Formula, Symmetry, Functional, Theoretical onset above band gap [eV], Onset of direct absorption at 10 per μm [eV], Direct absorption at 589 nm [per μm], Efficiency of an ideal solar cell 0.5 μm thick by direct absorption [%]
Ca3Na3IO8, "R-3m, rhombohedral", r2SCAN shifted to the HSE06 gap, 0.17, 5.93, 0.00, 7.4
Mg2ScUN4, P2/m, r2SCAN shifted to the HSE06 gap, 0.16, 3.15, 0.00, 6.7